Computed values

| compound | symmetry | functional | remark | energy of formation [eV/atom] | experiment |
|---|---|---|---|---|---|
| ScNb3Zr2 | P-62m | DFT (PBEsol) | - | 0.23 | - |
| Sc2PbTiO6 | R3, No. 146 | SevenNet-0 (machine-learned potential) | - | -2.90 | - |
| RbBaHgBi | F-43m | DFT (PBEsol) | - | -0.59 | - |
| Cu2ZnI4 | I-42m, No. 121 | r2SCAN+D3(BJ)-ATM | - | -0.60 | - |
| CaNi2Zn2 | I4/mmm | hybrid DFT (HSE06) | - | -0.16 | - |
| HgCd3STe3 | Amm2 | DFT (r2SCAN) | - | -0.48 | - |
| lutetium tantalate | Cmcm, No. 63 | r2SCAN+D3(BJ)-ATM | - | -3.35 | - |
| FeCo2Ga4 | I4/mmm, No. 139 | SevenNet-l3i5 (machine-learned potential) | - | -0.28 | - |
| Mo4AlSnC2 | P-6m2, No. 187 | DFT (PBEsol) | - | -0.13 | - |
| lithium hafnate | Cmmm, No. 65 | DFT (PBEsol) | doubtful: two programs disagree under PBEsol | -2.83 | Li2HfO3 (monoclinic, C2/c): formation enthalpy -1774 kJ/mol (298 K) |
| IrCuAl4 | R-3m, No. 166 | MS0 | - | -0.48 | - |
| ordered CdS0.8Se0.2 | Cm, No. 8 | vdW-DF3-opt2 | doubtful: it includes the strain energy of another functional's geometry | -0.67 | - |